First-principles data

Formula & Symmetry & Theory & Result \\
\hline
Ag2 Au8 Bi1 & C2/m & r2SCAN & avg. Bader charge (Ag) 0.29 e; avg. Bader charge (Au) -0.16 e; avg. Bader charge (Bi) 0.72 e \\
Ni1 Pt3 Sc2 & Cmmm & r2SCAN & avg. Bader charge (Sc) 1.65 e; avg. Bader charge (Ni) -0.06 e; avg. Bader charge (Pt) -1.08 e \\